Relaxed structures from a DFT study of O on C's site next to a vacancy of C in C (Fd-3m)

They can include metastable forms and reference structures, such as a clean host or a free molecule. Learned potentials proposed many of the starting structures, and made any amorphous part.

A periodic cell (C254O, charge +1, net moment 1 μB), relaxed in r2SCAN:
255
Lattice="-7.1195 7.1195 7.1195 7.1195 -7.1195 7.1195 7.1195 7.1195 -7.1195" pbc="T T T"
C 6.239 6.245 -6.219
C 7.14 5.361 -5.333
C 6.235 7.999 -4.459
C 6.225 4.45 -4.445
C 4.448 6.23 -4.449
C 7.949 6.17 -4.351
C 3.559 3.56 -3.56
C 7.119 3.561 -3.557
C 5.337 5.341 -3.557
C 3.559 7.12 -3.56
C 6.227 2.669 -2.668
C 9.787 2.671 -2.67
C 4.447 4.449 -2.668
C 8.007 4.441 -2.656
C 2.668 6.23 -2.669
C 6.216 6.229 -2.656
C 4.449 8.008 -2.67
C 2.669 9.79 -2.669
C 3.557 1.783 -1.778
C 7.119 1.779 -1.779
C 10.675 1.781 -1.782
C 5.338 3.559 -1.779
C 8.897 3.556 -1.774
C 3.558 5.34 -1.779
C 7.116 5.338 -1.774
C 1.779 7.121 -1.779
C 5.334 7.119 -1.774
C 3.56 8.901 -1.78
C 1.779 10.682 -1.778
C 9.786 0.89 -0.891
C 4.448 2.667 -0.888
C 8.008 2.667 -0.887
C 11.563 2.673 -0.893
C 2.667 4.45 -0.89
C 6.226 4.448 -0.886
C 9.787 4.449 -0.888
C 0.889 6.231 -0.89
C 4.444 6.229 -0.886
C 8.007 6.228 -0.886
C 2.669 8.01 -0.889
C 6.227 8.008 -0.888
C 0.89 9.793 -0.887
C 3.564 -0.005 0.006
C 10.675 0 -0.001
C 1.786 1.819 -0.044
C 5.339 1.777 0.002
C 8.897 1.778 0.002
C 12.447 1.783 -0.003
C 3.555 3.554 -0.003
C 7.117 3.558 0.002
C 10.675 3.561 0.001
C 1.778 5.341 0
C 5.335 5.337 0.002
C 8.897 5.339 0.002
C 0 7.121 0.002
C 3.557 7.12 0.002
C 7.117 7.118 0.002
C 1.78 8.902 0.001
C 0.003 10.687 0.005
O 0.815 0.957 0.816
C 9.788 -0.89 0.889
C 4.452 0.884 0.889
C 8.009 0.889 0.891
C 11.563 0.891 0.889
C 2.654 2.654 0.898
C 6.228 2.668 0.891
C 9.786 2.67 0.891
C 4.444 4.444 0.893
C 8.007 4.449 0.892
C 0.887 4.452 0.889
C -0.891 6.231 0.89
C 2.667 6.229 0.891
C 6.226 6.228 0.891
C 0.889 8.011 0.891
C 4.448 8.01 0.89
C -0.888 9.793 0.892
C 2.669 9.792 0.891
C 0.897 11.582 0.898
C 3.565 -1.776 1.78
C 7.12 -1.78 1.779
C 10.679 -1.778 1.78
C 5.341 -0.002 1.781
C 8.898 0 1.78
C 12.456 0.003 1.778
C 3.542 1.748 1.777
C -0.046 1.819 1.788
C 7.118 1.779 1.781
C 10.675 1.781 1.78
C 1.775 3.556 1.777
C 5.336 3.555 1.779
C 8.897 3.56 1.781
C -0.002 5.341 1.78
C 3.556 5.337 1.78
C 7.117 5.338 1.78
C -1.781 7.121 1.781
C 1.778 7.12 1.78
C 5.337 7.118 1.78
C 0 8.902 1.781
C 3.558 8.901 1.78
C -1.779 10.682 1.781
C 1.781 10.685 1.783
C 2.667 -2.664 2.669
C 6.23 -2.67 2.669
C 9.789 -2.669 2.669
C 4.455 -0.893 2.67
C 8.009 -0.889 2.67
C 2.731 0.909 2.732
C 6.23 0.889 2.67
C 9.787 0.89 2.67
C 0.897 2.654 2.655
C 4.449 2.666 2.673
C 8.008 2.671 2.672
C 11.566 2.671 2.669
C -0.892 4.45 2.668
C 2.668 4.445 2.669
C 6.227 4.448 2.671
C -2.671 6.23 2.67
C 0.889 6.229 2.669
C 4.447 6.228 2.67
C 8.007 6.229 2.67
C -0.891 8.01 2.671
C 2.668 8.01 2.669
C 6.227 8.009 2.668
C -2.671 9.79 2.671
C 0.889 9.792 2.671
C 1.775 1.748 3.544
C 3.557 -3.556 3.559
C 7.119 -3.558 3.557
C 1.779 -1.776 3.566
C 5.341 -1.78 3.56
C 8.899 -1.778 3.558
C 0.004 -0.005 3.565
C 3.557 -0.011 3.559
C 7.119 0.001 3.561
C -1.779 1.783 3.558
C 5.339 1.777 3.561
C 8.898 1.781 3.561
C -3.562 3.56 3.561
C -0.004 3.554 3.556
C 3.557 3.554 3.558
C 7.117 3.561 3.562
C -1.78 5.34 3.559
C 1.778 5.337 3.558
C 5.337 5.338 3.559
C -3.561 7.12 3.56
C 0 7.12 3.558
C 3.556 7.119 3.557
C 7.117 7.119 3.558
C -1.782 8.901 3.561
C 1.778 8.901 3.56
C 5.336 8.9 3.557
C 9.787 -4.449 4.448
C 4.447 -2.668 4.449
C 8.007 -2.666 4.446
C -0.89 2.667 4.449
C -2.67 4.449 4.448
C 0.891 4.444 4.445
C -4.45 6.23 4.45
C -0.887 6.229 4.446
C 2.668 6.228 4.448
C 6.227 6.23 4.448
C 0.889 8.01 4.449
C 4.444 8.011 4.445
C 2.669 -0.893 4.456
C 6.23 -0.889 4.45
C 0.888 0.884 4.453
C 4.457 0.889 4.459
C 8.009 0.891 4.451
C 2.671 2.666 4.451
C 6.23 2.671 4.452
C 4.449 4.448 4.45
C 8.01 4.453 4.453
C -2.672 8.008 4.451
C 5.336 -3.558 5.338
C 8.9 -3.552 5.331
C 3.558 -1.78 5.342
C 7.119 -1.778 5.339
C 1.78 -0.002 5.342
C 5.342 -0.001 5.344
C 0 1.777 5.34
C 3.559 1.777 5.34
C 7.119 1.782 5.342
C -1.78 3.559 5.339
C 1.778 3.555 5.338
C 5.339 3.56 5.34
C -3.558 5.341 5.339
C 0 5.337 5.336
C 3.557 5.338 5.338
C 7.116 5.344 5.344
C -1.775 7.119 5.335
C 1.778 7.118 5.338
C 5.329 7.118 5.331
C 7.999 -4.438 6.216
C 6.225 -2.666 6.227
C 4.449 -0.889 6.231
C 2.669 0.889 6.232
C 6.231 0.892 6.232
C -2.67 2.669 6.229
C 0.89 2.668 6.23
C 4.45 2.671 6.231
C -4.447 4.45 6.227
C -0.888 4.448 6.227
C 2.67 4.448 6.229
C 6.231 4.453 6.233
C -6.221 6.245 6.24
C -2.658 6.229 6.218
C 0.89 6.228 6.228
C 4.447 6.23 6.228
C -4.46 7.999 6.237
C -0.89 8.008 6.229
C 6.214 8.018 6.215
C 7.115 -3.552 7.117
C 5.337 -1.778 7.12
C 3.559 0.001 7.121
C -1.78 1.779 7.12
C 1.78 1.779 7.12
C 5.341 1.782 7.121
C -3.559 3.561 7.121
C 0.001 3.558 7.119
C 3.561 3.561 7.119
C -1.776 5.338 7.118
C 1.779 5.338 7.118
C 5.342 5.344 7.117
C -5.335 5.361 7.141
C 0 7.118 7.119
C 7.075 7.113 7.076
C 6.214 -4.438 8.001
C 4.445 -2.666 8.009
C 2.668 -0.889 8.011
C 0.889 0.889 8.01
C 4.45 0.891 8.01
C -0.888 2.667 8.009
C 2.67 2.671 8.01
C -2.658 4.441 8.009
C 0.89 4.449 8.009
C 4.452 4.453 8.012
C -4.352 6.17 7.951
C -0.888 6.228 8.009
C 5.33 -3.552 8.901
C 3.557 -1.778 8.901
C 1.778 0 8.9
C 0 1.778 8.899
C 3.559 1.781 8.899
C -1.776 3.556 8.899
C 1.78 3.56 8.898
C 2.668 -2.669 9.79
C 2.669 0.89 9.789
C -2.672 2.671 9.788
C 0.889 2.67 9.788
C 1.778 -1.778 10.681
C 1.779 1.781 10.677
C 0.887 0.891 11.565
C -0.895 2.673 11.564
C -0.005 1.783 12.448
C 1.777 0.003 12.457

A periodic cell (C254O, net moment 2 μB), relaxed in r2SCAN:
255
Lattice="-7.1195 7.1195 7.1195 7.1195 -7.1195 7.1195 7.1195 7.1195 -7.1195" pbc="T T T"
C 6.241 6.24 -6.217
C 7.137 5.35 -5.328
C 5.34 7.122 -5.341
C 4.451 6.229 -4.449
C 7.97 6.173 -4.392
C 3.559 3.56 -3.56
C 7.119 3.559 -3.558
C 5.34 5.339 -3.559
C 8.893 5.343 -3.563
C 3.56 7.12 -3.561
C 3.558 10.679 -3.559
C 6.228 2.669 -2.668
C 9.787 2.67 -2.67
C 4.448 4.449 -2.669
C 8.012 4.442 -2.661
C 2.669 6.23 -2.67
C 6.224 6.231 -2.665
C 4.452 8.007 -2.672
C 3.555 1.782 -1.774
C 7.117 1.779 -1.778
C 10.675 1.78 -1.781
C 5.338 3.559 -1.779
C 8.896 3.555 -1.775
C 3.559 5.34 -1.779
C 7.119 5.338 -1.779
C 1.779 7.12 -1.78
C 5.338 7.118 -1.778
C 3.561 8.899 -1.782
C 1.781 10.677 -1.78
C 2.658 0.878 -0.876
C 6.227 0.889 -0.889
C 9.787 0.89 -0.89
C 4.447 2.667 -0.887
C 8.008 2.667 -0.887
C 11.564 2.673 -0.893
C 6.228 4.449 -0.888
C 2.668 4.451 -0.89
C 9.787 4.45 -0.89
C 0.889 6.231 -0.89
C 4.447 6.23 -0.888
C 2.67 8.01 -0.89
C 0.89 9.79 -0.889
C 2.667 11.564 -0.894
C 3.549 -0.011 0.019
C 7.117 -0.001 0.001
C 10.676 0 0
C 1.785 1.818 -0.037
C 5.335 1.776 0.005
C 8.897 1.778 0.002
C 12.449 1.783 -0.002
C 3.555 3.555 -0.001
C 7.117 3.558 0.002
C 10.675 3.562 0
C 1.779 5.341 0
C 5.336 5.337 0
C 8.898 5.34 0
C 0 7.121 0.002
C 3.558 7.119 0.001
C 7.119 7.118 -0.001
C 1.78 8.901 0.001
C 0.003 10.683 0.005
O 0.811 0.967 0.813
C 6.227 -0.89 0.891
C 9.788 -0.89 0.891
C 4.442 0.886 0.895
C 8.008 0.889 0.891
C 11.565 0.891 0.89
C 2.658 2.657 0.902
C 6.227 2.669 0.891
C 9.787 2.67 0.891
C 4.446 4.446 0.893
C 8.008 4.45 0.89
C 0.888 4.453 0.89
C -0.891 6.231 0.891
C 2.668 6.23 0.891
C 6.228 6.229 0.89
C 0.89 8.01 0.891
C 4.448 8.009 0.89
C -0.89 9.79 0.891
C 2.669 9.79 0.891
C 0.893 11.575 0.895
C 3.555 -1.776 1.775
C 7.118 -1.78 1.78
C 10.68 -1.778 1.78
C 5.335 -0.002 1.782
C 8.898 0 1.78
C -0.039 1.817 1.787
C 3.549 1.761 1.791
C 7.117 1.779 1.782
C 10.677 1.78 1.78
C 1.777 3.558 1.778
C 5.34 3.561 1.782
C 8.897 3.56 1.781
C -0.002 5.341 1.78
C 3.557 5.338 1.78
C 7.119 5.34 1.78
C -1.782 7.12 1.781
C 1.779 7.12 1.78
C 5.338 7.119 1.779
C -0.001 8.901 1.782
C 3.558 8.9 1.78
C -1.782 10.677 1.782
C 1.78 10.683 1.782
C 2.668 -2.666 2.669
C 6.228 -2.669 2.669
C 9.789 -2.669 2.67
C 4.444 -0.889 2.669
C 8.008 -0.889 2.67
C -0.878 0.878 2.66
C 2.726 0.928 2.727
C 6.227 0.89 2.67
C 9.788 0.89 2.67
C 0.901 2.657 2.66
C 4.453 2.674 2.668
C 8.008 2.67 2.671
C 11.567 2.67 2.669
C 2.669 4.448 2.671
C -0.891 4.451 2.669
C 6.23 4.451 2.67
C -2.671 6.23 2.671
C 0.889 6.23 2.67
C 4.448 6.229 2.67
C -0.892 8.01 2.671
C 2.668 8.01 2.67
C 6.228 8.009 2.669
C 0.889 9.79 2.67
C -0.895 11.564 2.668
C 3.556 -3.557 3.558
C 7.118 -3.558 3.557
C 5.336 -1.777 3.558
C 8.899 -1.778 3.558
C 0.017 -0.011 3.55
C 3.555 0.005 3.557
C 7.118 0.001 3.56
C -1.776 1.782 3.556
C 1.79 1.761 3.55
C 5.339 1.779 3.561
C 8.898 1.779 3.56
C -0.003 3.555 3.556
C 3.559 3.558 3.561
C 7.118 3.562 3.562
C -1.781 5.34 3.561
C 1.778 5.338 3.559
C 5.339 5.339 3.56
C -3.562 7.12 3.562
C -0.001 7.119 3.56
C 3.557 7.119 3.558
C 7.118 7.12 3.559
C -1.783 8.899 3.562
C 1.778 8.9 3.56
C 5.337 8.9 3.557
C 6.225 -4.447 4.446
C 9.787 -4.449 4.449
C 4.446 -2.667 4.448
C 8.007 -2.666 4.447
C 2.668 -0.889 4.446
C 6.228 -0.889 4.45
C 0.893 0.886 4.444
C -0.888 2.667 4.449
C 9.788 2.668 4.448
C -2.671 4.449 4.45
C 0.891 4.446 4.448
C -0.889 6.23 4.448
C 2.668 6.229 4.45
C 6.228 6.23 4.449
C 4.445 8.011 4.447
C 4.456 0.886 4.458
C 8.008 0.89 4.45
C 2.667 2.674 4.455
C 6.229 2.671 4.451
C 4.449 4.45 4.45
C 8.011 4.452 4.453
C -4.45 6.229 4.452
C -2.673 8.007 4.453
C 0.888 8.009 4.45
C 5.336 -3.557 5.337
C 8.9 -3.552 5.332
C 3.556 -1.777 5.337
C 7.118 -1.777 5.338
C 1.78 -0.002 5.336
C 5.343 0.002 5.344
C 0.003 1.776 5.336
C 3.56 1.779 5.341
C 7.12 1.781 5.342
C -1.78 3.559 5.339
C 1.781 3.561 5.342
C 5.339 3.56 5.341
C -3.56 5.339 5.341
C -0.001 5.337 5.338
C 3.558 5.339 5.34
C 7.117 5.343 5.345
C -5.343 7.122 5.342
C -1.779 7.118 5.339
C 1.778 7.119 5.339
C 5.331 7.118 5.332
C 8.002 -4.437 6.218
C 6.225 -2.666 6.227
C 0.889 -0.89 6.229
C 4.448 -0.889 6.229
C -0.89 0.889 6.229
C 2.669 0.89 6.229
C 6.231 0.89 6.233
C -2.67 2.669 6.229
C 0.89 2.669 6.229
C 4.449 2.671 6.231
C -0.89 4.449 6.229
C 2.669 4.451 6.232
C 6.231 4.451 6.233
C -6.219 6.24 6.243
C -2.666 6.231 6.226
C 0.889 6.229 6.229
C 4.448 6.23 6.23
C 6.216 8.016 6.218
C 7.116 -3.551 7.117
C 5.337 -1.777 7.119
C 3.558 0.001 7.119
C -1.779 1.779 7.119
C 1.78 1.779 7.119
C 5.34 1.781 7.121
C -3.56 3.559 7.12
C 0 3.558 7.119
C 3.561 3.562 7.12
C -5.33 5.35 7.138
C -1.781 5.338 7.12
C 1.779 5.34 7.12
C 5.344 5.343 7.118
C 7.081 7.113 7.082
C 6.216 -4.437 8.003
C 4.445 -2.666 8.009
C 2.668 -0.889 8.009
C 0.89 0.889 8.009
C 4.448 0.89 8.01
C -0.888 2.667 8.01
C 2.67 2.67 8.01
C -2.663 4.442 8.013
C 0.889 4.45 8.009
C 4.452 4.452 8.012
C -4.394 6.173 7.972
C 5.331 -3.552 8.901
C 3.557 -1.778 8.9
C 1.779 0 8.899
C 0 1.778 8.898
C 3.558 1.779 8.9
C -1.777 3.555 8.898
C 1.779 3.56 8.899
C 2.668 -2.669 9.79
C 0.889 -0.89 9.789
C 2.668 0.89 9.789
C -2.671 2.67 9.789
C 0.889 2.67 9.788
C 4.447 2.668 9.79
C 1.778 -1.778 10.681
C 1.779 1.78 10.678
C 0.888 0.891 11.567
C -0.004 1.783 12.45
